Calculated properties

crystal & system & theory & remark & EA (Arrhenius) for volatile product desorption at 250 °C [eV] & log10 of the pre-exponential of the product desorption step in s⁻¹ at 250 °C & log10(k_des/s⁻¹) of the gaseous product at 250 °C \\
\hline
HfO2 (amorphous, bare surface) & reaction [C4H9S]* + Hf(NMe2)4 → NMe2* + [C4H9S]Hf(NMe2)3 (Hf(NMe2)4 = tetrakis(dimethylamido)hafnium) at a full inhibitor layer of butanethiol (bound by BuSH → C4H9S* + H*; 0.8 per nm²), surface cell area 1.19 nm², p = 10 Pa & transition-state theory on r2SCAN+rVV10 & not checked against measurements; in the adsorbed product the ligand only bridges to the surface; one patch of a glass that a learned potential made; with estimated vibrations & 1.35 & 22.3 & 9.3 \\